Calculated properties

Calculations on ordered Cd0.5Zn0.5S (I-42d, tetragonal) with HSE06 yield a calculated band gap Eg of 2.6 eV.

With r2SCAN+U, we obtain for BiMnAsO6 (P312) a calculated band gap Eg of 1.8 eV.